Simulation summary

Crystal, Symmetry, Case, Functional, Remark, Result
C6H6Se6, "P21/c, monoclinic", keeping the C6H6S6 lattice, HSE06+D3(BJ), -, calculated lowest direct bandgap 2.565 eV; orientationally averaged effective hole mass (harmonic average) 1.357 m₀
C4H4I2HgN2, "C2/c, monoclinic", -, HSE06+D3(BJ), without LO-TO splitting, highest-frequency Γ mode without LO–TO splitting 3233 cm⁻¹